Computed values

crystal; space group; theory; atomic volume [Å3/atom]
Rb6MgBr8; Fm-3m, no. 225; r²SCAN+rVV10; 41
Y8GeAs4S3; R-3m; r²SCAN; 24
PdVS2; R-3m, no. 166; r²SCAN; 16
Ti4WGe3; I4/mcm, no. 140; r²SCAN; 16
Sr2Ag12Ga5; R-3m; r²SCAN; 19
La6Au2Al; Immm, no. 71; r²SCAN; 32
Gd3BiO4I4; Amm2, no. 38; r²SCAN+rVV10; 24
IrAu5Zn6; C2/m, no. 12; r²SCAN; 15
Ca2YRuO6; Pc, no. 7; r²SCAN; 13
pyrochlore iridate Lu2Ir2O7; -; r²SCAN; 12
Pd2TeO6; P42/mnm, no. 136; r²SCAN; 11
Ca2YZn; P4mm; r²SCAN; 32